| crystal | space group | case | method | remark | result | measured |
|---|---|---|---|---|---|---|
| ScIn2AlO6 | R3, rhombohedral | ε_biax = -2.4% in the (0001) plane | MACE-MPA-0+D3(BJ) (machine-learned potential) | - | volume per atom 11.1 Å^3/atom | - |
| Ru2CoNi2Si10 | R3m, rhombohedral | P = 12 GPa | r2SCAN meta-GGA | - | volume per atom 12.8 Å^3/atom | - |
| Mg | Im-3m | - | DFT (PBEsol) | - | ρ 1.791 g cm⁻³; ⟨d_NN⟩ 3.082 Å; unit-cell edge length a 3.559 Å; average nearest-neighbor distance at the 8-coordinate Mg site 3.082 Å | Mg (phase not stated): density = 1.74 g/cm³ (hexagonal) |
| Li2AuGa | F-43m | at 15 GPa | r2SCAN meta-GGA | - | DOS near E_F (about ±0.2 eV) 0.251 states/eV per atom; mean magnitude of the group velocity on the Fermi surface 11.65 10⁵ m/s | - |
| chalcopyrite CuGaS2 | - | initial space group Cc | DFT (PBE) | - | heat of formation -0.58 eV/atom | - |
| TeSe | Imma, orthorhombic | - | PET-MAD-S 1.6 (machine-learned potential) | - | energy per atom referenced to the P4/mmm atomic arrangement 5.046 meV atom⁻¹ | - |
| CuSn | R-3m, rhombohedral | - | PET-OMAD-S (machine-learned potential) | - | heat of formation 0.13 eV/atom | - |
| Ge3C2 | Imm2, orthorhombic | P = 8 GPa | DFT-LDA | - | volume per atom 12.9 Å^3/atom | - |
| TiTa2NbO8 | Immm, orthorhombic | P = 4 GPa | r2SCAN meta-GGA | - | DOS near E_F (about ±0.4 eV) 0.484 states/eV per atom | - |
| La4Y2O9 | R3, rhombohedral | ε_biax = -0.5% in the (0001) plane | MACE-MPA-0 (machine-learned potential) | without LO-TO splitting | highest Γ-point phonon frequency 511 cm-1 | - |
| MgCd5S3Te3 | Pm, monoclinic | - | PET-OMat-S (machine-learned potential) | - | volume per atom 30.3 Å^3/atom | - |
| Hf4AuAgAl6 | C2/m | -2% biaxial strain in the (001) plane | DFT (PBEsol) | - | average of the two in-plane principal stresses (tension taken as positive) -6.263 GPa | - |
| La2PbSnS6 | P21/c, monoclinic | - | DFT (PBEsol) | - | volume per atom 24.5 Å^3/atom | - |
| SmLaRh2Pt2 | Imm2, orthorhombic | - | MACE-MPA-0 (machine-learned potential) | - | volume per atom 19.4 Å^3/atom | - |
| Rb6ClBr5 | C2/m, monoclinic | ε_biax = +0.5% in the (100) plane | r2SCAN meta-GGA | - | longest Rb–X distance (X = first-shell neighbor) 4.177 Å; out-of-plane strain normal to (100) -0.319 % | - |
| KTiH3 | Pm-3m, cubic | fixed KVH3 cell | LDA (VWN) | - | largest local magnetic moment (spin contribution) 1.231 μ_B | - |